Simulation summary

DFT-HSE06 predicts that K2HgSnTe4 (I-42m) has a calculated Eg (direct) of 1.36 eV.

DFT-HSE06 gives HfB₂O₅ (Pbcn, orthorhombic) a calculated Eg (direct) of 6.91 eV and a calculated band gap with SOC of 6.87 eV.

r²SCAN+rVV10 predicts that rhombohedral RbGeI₃ has a calculated Eg (direct) of 0.74 eV.

DFT-HSE06 gives Zr₂YKTe₆ (P3̄1m, trigonal) a calculated Eg (direct) of 1.40 eV and a calculated band gap with SOC of 0.47 eV.

DFT-HSE06 gives CuCaOI₂ (P3̄m1, trigonal) a calculated Eg (direct) of 1.83 eV.

B3LYP predicts that LiAlC₂N₄ (I4̄2d, tetragonal) has a calculated Eg (direct) of 6.15 eV, a density ρ of 1.82 g/cm3 and a decomposition energy ΔEd (compound minus competing phases) of 43 meV/atom.

DFT-HSE06 gives SnGa₂ZnAs₄ (I4̄, tetragonal) a calculated Eg (direct) of 0.85 eV, a density ρ of 5.36 g/cm3 and a decomposition energy ΔEd (compound minus competing phases) of 4 meV/atom.

DFT-HSE06 gives Bi₅Rb₁₁O₁₂ (Cm, monoclinic) a calculated Eg (direct) of 2.06 eV.

DFT-HSE06 gives SiC (P4₂/mnm, tetragonal) a calculated Eg (direct) of 3.83 eV, a density ρ of 3.11 g/cm3 and a decomposition energy ΔEd (compound minus competing phases) of 88 meV/atom. In experiments on SiC (3C, F-43m), the smallest direct gap is 6.0 eV (298 K). In experiments on SiC (phase not stated), the density is 3.18 g/cm³ (ceramic, sintered).

DFT-HSE06 gives BeZn₂Te₃ (Cc, monoclinic) a calculated Eg (direct) of 2.82 eV, a calculated band gap with SOC of 2.51 eV, a density ρ of 5.44 g/cm3 and a decomposition energy ΔEd (compound minus competing phases) of 12 meV/atom.

DFT-HSE06 gives V₃SbO₁₀ (Pc, monoclinic) a calculated Eg (direct) of 2.95 eV.